DFT results

MoPt2-type WPt₂, point defect Ag_W, 1 out of 9
functional: r²SCAN+rVV10
remark: doubtful
substitution energy: 1.74 eV

wurtzite-derived zinc silicon nitride, point defect Sb_Si, 1 out of 8
functional: DFT-r2SCAN
substitution energy: 6.58 eV

YTi₂Pd₉ intermetallic [P4/mmm, no. 123], point defect Pt_Pd (site 4 of 4), 1 out of 18
functional: r²SCAN+rVV10
substitution energy: -0.38 eV

Y5Sb3 [P63/mcm], As substituting for Sb, 1 in 12
functional: r²SCAN+SOC
remark: doubtful: it includes the strain energy of another functional's geometry
substitution energy: -0.26 eV